Simulation summary

| crystal | space group | system | functional | CTE anisotropy Δα (max − min over a, b and c) between 300 K and 800 K, from MD using a DFT-corrected force field [ppm/°C] |
|---|---|---|---|---|
| BeO$_6$V$_2$ | P$\bar{1}$ | temperature: 800 | PET-MAD corrected by r2SCAN | 2.4 |